Simulation summary

| Crystal | Space group | Method | Result |
|---|---|---|---|
| monoclinic CuHgMn2O6 | C2/m | hybrid DFT (HSE06) | magnitude of the largest Mn magnetic moment within atomic spheres 2.61 Bohr magnetons; magnitude of the largest Cu magnetic moment within atomic spheres 0.71 Bohr magnetons; magnitude of the largest O magnetic moment within atomic spheres 0.12 Bohr magnetons |
| monoclinic Na2FePdO4 | P2/m | hybrid DFT (HSE06) | magnitude of the largest Fe magnetic moment within atomic spheres 4.01 Bohr magnetons; magnitude of the largest Pd magnetic moment within atomic spheres 0.57 Bohr magnetons; magnitude of the largest O magnetic moment within atomic spheres 0.20 Bohr magnetons |
| trigonal AlUTiO6 | P-31c | hybrid DFT (HSE06) | magnitude of the largest U magnetic moment within atomic spheres 0.91 Bohr magnetons |
| triclinic CsBiCuBr6 | P1 | hybrid DFT (HSE06) | magnitude of the largest Cu magnetic moment within atomic spheres 0.56 Bohr magnetons |
| orthorhombic Mg3CrN3 | Cmcm | hybrid DFT (HSE06) | magnitude of the largest Cr magnetic moment within atomic spheres 0.81 Bohr magnetons |
| CuMgPtO4 | Imma | hybrid DFT (HSE06) | magnitude of the largest Cu magnetic moment within atomic spheres 0.73 Bohr magnetons |
| monoclinic K5TeO6 | C2/m | hybrid DFT (HSE06) | magnitude of the largest O magnetic moment within atomic spheres 0.26 Bohr magnetons |
| monoclinic MnTi2O5 | C2/c | hybrid DFT (HSE06) | magnitude of the largest Mn magnetic moment within atomic spheres 4.20 Bohr magnetons |
| triclinic In3WO7 | P1 | hybrid DFT (HSE06) | magnitude of the largest W magnetic moment within atomic spheres 0.36 Bohr magnetons |
| Na6Fe2(CO3)4(SO4) | Fddd | hybrid DFT (HSE06) | magnitude of the largest Fe magnetic moment within atomic spheres 3.49 Bohr magnetons |
| Cs2KPa3S8 | Cm | hybrid DFT (HSE06) | magnitude of the largest Pa magnetic moment within atomic spheres 0.91 Bohr magnetons |
| monoclinic V6NS2 | C2/m | hybrid DFT (HSE06) | magnitude of the largest V magnetic moment within atomic spheres 1.28 Bohr magnetons |